DFT results

Q: What does DFT (r2SCAN) give for a substitutional tungsten impurity at the boron site (W_B) in zincblende BP (F-43m) (+1 charge state with 2 unpaired e⁻)?
A: The d(W–P) for the 4 closest P atoms is 2.26 Å and the W–P bond-stretching stiffness for each of the 4 P atoms closest to W is 18.8 eV/Å².